Simulation summary

| formula | system | theory | remark | result |
|---|---|---|---|---|
| bcc Mo Σ5 (001) twist grain boundary containing Ge | one impurity atom per 0.99 nm² | r²SCAN | not checked against measurements | solute segregation energy at the fracture surface, lowest-energy site of both surfaces, relative to a substitutional site in bulk Mo (negative means attraction to the surface) -2.48 eV |
| tungsten segregated at the Mo(110)∥TiN(001) coincidence interface | one solute atom per 0.84 nm², with TiN strained -1.9% and -4.1% to fit a 12:10 surface-cell match at 26.2° rotation | r²SCAN | not checked against measurements; an idealized interface, with no sites tried inside the TiN; the fracture surfaces are metastable | free-surface segregation energy, solute on the TiN fracture surface, referenced to a substitutional site in bulk molybdenum (negative if bound) 5.38 eV |